Computed values

Calculations on trigonal Ti2ScSrBa2O9 (No. 164) with LDA yield a lowest zone-center optical phonon frequency (negative if imaginary) of 94.56 cm-1.

Calculations on tetragonal Nb4Ti (No. 87) with GGA-PBEsol yield a lowest zone-center optical phonon frequency (negative if imaginary) of 126.2 cm-1.

With GGA-PBEsol, we obtain for RbYS2 (R-3m) (+2.4% shear strain between [11-20] and [0001]) a lowest zone-center optical phonon frequency (negative if imaginary) of 72.01 cm-1.

Calculations on C10H10Cl2CdN6O2 (P-1) (at 2 GPa) with rVV10 yield a lowest zone-center optical phonon frequency (negative if imaginary) of 27.38 cm-1.

With GFN1-xTB (tight binding), we obtain for orthorhombic Ni3Co2Si10 (No. 71) a lowest zone-center optical phonon frequency (negative if imaginary) of -80.33 cm-1.

Calculations on trigonal Sn2AlCo2 (No. 164) with HSE yield a lowest zone-center optical phonon frequency (negative if imaginary) of 132.6 cm-1.

Calculations on tetragonal CsO2 (I4/mmm) (+2.4% biaxial strain in the (001) plane, other dimensions held) with r²SCAN yield a lowest zone-center optical phonon frequency (negative if imaginary) of 113.6 cm-1.

With SevenNet-0 (machine-learned potential), we obtain for orthorhombic Ga2CuHf (No. 63) a lowest zone-center optical phonon frequency (negative if imaginary) of 34.86 cm-1.

Calculations on TiTaMoCo (F-43m) with MACE-MPA-0 (machine-learned potential) yield a lowest zone-center optical phonon frequency (negative if imaginary) of 157.4 cm-1.

Calculations on monoclinic Cr3Ge5Se2Te6 (No. 8) with PET-OMat-S (machine-learned potential) yield a lowest zone-center optical phonon frequency (negative if imaginary) of 23.28 cm-1.

Calculations on tetragonal Co2ZrEr (No. 123) with MACE-MPA-0 (machine-learned potential) yield a lowest zone-center optical phonon frequency (negative if imaginary) of 66.93 cm-1.

Calculations on tetragonal Hg3Mg2S5 (No. 119) with GGA-PBEsol yield a lowest zone-center optical phonon frequency (negative if imaginary) of 23.96 cm-1.

With vdW-DF-C09, we obtain for triclinic PCl2 (No. 2) a lowest zone-center optical phonon frequency (negative if imaginary) of 79.51 cm-1.

With PET-OMat-S (machine-learned potential), we obtain for Co2Pt5Ir3Si5 (R3m) a lowest zone-center optical phonon frequency (negative if imaginary) of 15.21 cm-1.

Calculations on ThCr2Si2-type Cu2BaS2 (+5.4% shear strain between [001] and [100]) with MACE-MPA-0 (machine-learned potential) yield a lowest zone-center optical phonon frequency (negative if imaginary) of 45.36 cm-1.

With GFN1-xTB (tight binding), we obtain for hexagonal TaMo2TiS8 (No. 187) (remark: doubtful: it relaxed to a cell whose proportions differ from the given one's by over 8%) a lowest zone-center optical phonon frequency (negative if imaginary) of 12.65 cm-1.